Calculated properties

bare Ru(0001), Cl atom (bonded to Ti, and to Ru of the surface; one of 2 alike) of intact adsorbed TiCl4, coverage 0.99 per nm² by RPBE ΔSCF on r2SCAN+rVV10 geometries (remark: its lab check passed, but had no case like this) -> core-level Cl 2p3/2 binding energy (from the Fermi level, calibrated to one measured line) 198.52 eV